Sc$_{4}$InGaS$_{2}$ (P$\bar{6}$m2, No. 187), (1+1) SL | SevenNet-l3i5 (machine-learned potential) | V/N 20 Å3/atom
WO$_{3}$ (tungsten trioxide) (P6$_{3}$, No. 173) | DD-r2SCANH | computed energy gap 3.9 eV [experimental value: WO3 (P21/c): band gap 2.6 eV]